HfSnS4 (C2/m); SCAN (remark: doubtful: it includes the strain energy of another functional's geometry); E_form: -1.06 eV/atom
Sn₄GeSiO₈ (P3m1); SevenNet-0 (machine-learned potential); E_form: -1.48 eV/atom
VW₄Ge₃Si₇ (Cm), under biaxial strain of -2.4% in the (100) plane; DFT-PBEsol; atomic volume: 13.1 A^3/atom
NbTaSiGe (Pmm2), under 16 GPa pressure; PET-OMAD-S (machine-learned potential); atomic volume: 14.9 A^3/atom
In₂Al₅As₅Sb₂ (Cm), in the Ga₂Al₅As₅Sb₂ lattice; DFT (LDA); density of states within about 0.4 eV of the Fermi energy: 0.069 states/eV per atom
BaSeO4 (F-43m), at 5 GPa; RPBE; calculated lowest direct bandgap: 3.747 eV
Zr2SiN4 (R3m); DFT-PBEsol; crystal density: 5.438 g/cm³; mean NN distance: 1.868 Å; a-axis lattice constant: 6.535 Å; c-axis length: 13.21 Å; mean distance between the Zr site and its first-shell neighbors: 2.211 Å
GeSnO₃ (Pm-3m); PET-OMAD-S (machine-learned potential); atomic volume: 12.9 A^3/atom